{"formula": "Sb6SeS5", "sg": "P1", "case": "pressurized to 1 GPa", "xc": "TASK", "near-Fermi-level density of states (DOS, window half-width ≈ 0.4 eV) [states/eV per atom]": 0.071}
{"formula": "GaAs5", "sg": "Cc", "case": "pressurized to 4 GPa", "xc": "rev-vdW-DF2", "near-Fermi-level density of states (DOS, window half-width ≈ 0.4 eV) [states/eV per atom]": 0.333}
{"formula": "Pt4ZrSTe9", "sg": "Cm", "case": "on the lattice of Hf4ZrSTe9", "xc": "DFT-LDA", "near-Fermi-level density of states (DOS, window half-width ≈ 0.4 eV) [states/eV per atom]": 0.285}
{"formula": "Ir10TiTa", "sg": "Pmmm", "xc": "MS-B86bl", "near-Fermi-level density of states (DOS, window half-width ≈ 0.4 eV) [states/eV per atom]": 0.746}